According to r²SCAN, Zn migration by the interstitial mechanism in Ti [P63/mmc] has a m_Zn at the TS of 0.01 μ_B, a saddle-point relaxation volume of 17.1 Å³ and a shortest Zn–Ti separation in the transition-state geometry of 2.35 Å.